Computed values

| Compound | Symmetry | Case | Method | Remark | Result |
|---|---|---|---|---|---|
| Ru3RhAl4 | I4/mmm | (100) surface, 10.5 Å film | MS-B86bl | - | work function φ 4.67 eV |
| Ge₃Si₅C₆ | Cm, monoclinic | neutral Si-on-Ge antisite defect (next to 2 C), 42-site supercell, all Δμ = 0 relative to the elemental phases | TPSS | doubtful: it includes the strain energy of another functional's geometry | E_f -0.65 eV |
| Nb-V-W compound Nb₂VW | P4/mmm, tetragonal | vanadium-site Mn, 1-in-8 replacement | r²SCAN | not the ground state; doubtful | near-Fermi-level density of states (DOS, window half-width ≈ 0.4 eV) 1.121 states/eV per atom |
| Ti-Al compound TiAl₂ | C2/m, monoclinic | - | r²SCAN | - | near-Fermi-level density of states (DOS, window half-width ≈ 0.4 eV) 0.439 states/eV per atom |
| CdZnS₂ (cadmium zinc sulfide) | Cm, monoclinic | - | PET-MAD-S 1.6 (machine-learned potential) | - | formation energy from the elements -0.92 eV/atom |
| Y-Ru-Al compound YRuAl₁₁ | P-1, triclinic | neutral Al vacancy (next to 12 Al, 1 Ru and 1 Y), periodic cell with 26 atoms | r²SCAN | - | near-Fermi-level density of states (DOS, window half-width ≈ 0.4 eV) 0.368 states/eV per atom |
| Hf₂VSnSe₈ (hafnium vanadium tin selenide) | P2/m, monoclinic | - | r²SCAN+D3(BJ) | not the ground state | lattice parameter a 6.083 Å; b-axis lattice constant 7.496 Å; c-axis lattice parameter 6.399 Å; density 6.593 g/cm^3; mean nearest-neighbour (NN) spacing 2.595 Å; cell angle beta (conventional cell) 90.72 ° |
| Nb₂WAlC₂ (niobium tungsten aluminum carbide) | P6₃mc, hexagonal | neutral C vacancy (next to 3 Nb and 3 W), 48-site supercell, all Δμ = 0 relative to the elemental phases | GGA-PBEsol | - | E_f 0.53 eV |
| K₂NaYI₆ (potassium sodium yttrium iodide) | R3, rhombohedral | I-site S (site 2 of 2), 1-in-18 replacement | SOGGA | - | net spin magnetization integrated over the cell 1.001 μ_B; largest on-site spin moment 0.420 μ_B |
| CdMg₂Zn₂O₅ (cadmium magnesium zinc oxide) | C2, monoclinic | - | SCAN | - | strong-absorption onset (α = 10 μm⁻¹) 3.200 eV; optical reflectance for 589 nm light 12.66 %; refractive index at 589 nm 2.072; optical constant k at λ = 589 nm 0.228; refractive index at 193 nm 1.993; optical constant k at λ = 193 nm 0.459 |
| MgSnSi₂O₆(001) surface | C2/c, monoclinic | 10.3 Å thin film | HISS | - | CBM depth below vacuum 2.41 eV |
| Sc₂HfN₃ (scandium hafnium nitride) | P-3m1, trigonal | neutral Sc vacancy, periodic cell with 24 atoms | MN15-L | - | near-Fermi-level density of states (DOS, window half-width ≈ 0.4 eV) 0.097 states/eV per atom |
| Na₃CoO₂ (sodium cobalt oxide) | P4₂/mnm, tetragonal | - | HSE | - | largest on-site spin moment 1.869 μ_B |
| CdZn₂STe₂(010) surface | Imm2, orthorhombic | 12.8 Å thin film | PET-OMAD-S (machine-learned potential) | - | E_surf 0.33 J/m^2 |
| Ge6Si3C | Cm | Bi substituting for Ge (site 3 of 6), 1 in 18 | optB88-vdW | - | near-Fermi-level density of states (DOS, window half-width ≈ 0.4 eV) 0.174 states/eV per atom |
| ScAuAg | P4/nmm | (100) surface, 8.8 Å film | optB88-vdW | - | near-Fermi-level density of states (DOS, window half-width ≈ 0.2 eV) 0.613 states/eV per atom |
| HfNb2Al2 | P4/mbm | Hg substituting for Al, 1 in 12 | LDA | - | near-Fermi-level density of states (DOS, window half-width ≈ 0.4 eV) 0.721 states/eV per atom |
| Sc7InN8 | P4/mmm | - | GGA-PBEsol | - | formation energy from the elements -1.77 eV/atom |
| Nb-Pt compound NbPt₂ | Immm, orthorhombic | Pt-site Cd, 1-in-18 replacement | GGA-PBEsol | - | near-Fermi-level density of states (DOS, window half-width ≈ 0.4 eV) 0.541 states/eV per atom |
| MgHg2Te3 | Cc | - | GGA-PBEsol | - | G_Hill 12.96 GPa; Hill-averaged Young's modulus 35.05 GPa; Poisson's ratio from the Hill-averaged bulk and shear moduli 0.352; longitudinal acoustic velocity (polycrystalline average) 2.944 km s⁻¹; polycrystalline transverse sound velocity 1.405 km s⁻¹ |
| CaPd₂PAs(100) surface | I4mm, tetragonal | 6.3 Å thin film | rMS-RPBEl | - | near-Fermi-level density of states (DOS, window half-width ≈ 0.2 eV) 0.366 states/eV per atom |
| 2H-barium nickelate | P6₃/mmc, hexagonal | - | vdW-DF2 | - | calculated energy band gap 1.33 eV |
| tetragonal germanium phosphide(110) surface | - | 7.5 Å thin film | BEEF-vdW | - | work function φ 4.84 eV |
| L21 TaCo₂Al | - | - | PBEsol+DMFT | - | largest persistent d-electron local moment in the paramagnet 0.493 μ_B; instantaneous d-shell moment (maximum over sites) 1.456 μ_B |